First-principles data

We ran GGA-PBEsol on CsRbLa2O4 (P-6m2, no. 187) and found that its elastic constant C13 is 32.25 GPa, its elastic constant C33 is 105.6 GPa, its elastic constant C44 is 17.32 GPa, its Poisson's ratio (Hill average) is 0.305, its longitudinal speed of sound in a polycrystal is 4.414 km/s and its transverse speed of sound in a polycrystal is 2.336 km/s.

When PtCu2Al (I-4m2, no. 119) is calculated with r2SCAN meta-GGA, the elastic constant C13 is 170.6 GPa, the elastic constant C33 is 225.1 GPa, the elastic constant C44 is 81.09 GPa, the Poisson's ratio (Hill average) is 0.363, the longitudinal speed of sound in a polycrystal is 4.805 km/s and the transverse speed of sound in a polycrystal is 2.229 km/s.